Simulation summary

AgPtTi2 in No. 123 was studied in PET-OMat-S (machine-learned potential), where its formation energy equals -0.41 eV per atom.
Within DFT (PBEsol), GaIn5N6 in No. 156 (-1% [11-20] uniaxial strain) is found to have a strain energy of 0.752 meV atom⁻¹ and a uniaxial tensile stress (negative in compression) of -1.571 GPa.
δ′-NbN in P63/mmc (+2% biaxial strain in the (0001) plane) was studied in PET-OMat-S (machine-learned potential) (remark: without LO-TO splitting), where its maximum zone-center phonon frequency (no LO-TO splitting) equals 633 cm^-1.
Within mBJ, Cd4HfSnO8 in P2/m (remark: doubtful) is found to have a hole eff. mass (directional harmonic avg.) of 1.753 m_e.
Sn2KRbO3 in No. 166 (-1% (0001) biaxial strain) was studied in DFT (PBE) (remark: without LO-TO splitting), where its maximum zone-center phonon frequency (no LO-TO splitting) equals 630 cm^-1.
Within DFT (PBEsol), Fe in Fm-3m (no spin) is found to have a N(E) within ~0.4 eV of EF of 1.654 states/eV per atom and an energy difference E − E(FM start) of 0.15 meV per Fe atom.
Within r2SCAN meta-GGA, NaScSe2O6 in Pnma (+6.75% shear strain between [010] and [100]) is found to have a shear stress of 0.894 GPa.
Within GFN1-xTB (tight binding), HfSi5C4Ge2 in Pmm2 (-0.8% biaxial strain in the (100) plane) is found to have a N(E) within ~0.4 eV of EF of 0.123 states/eV per atom.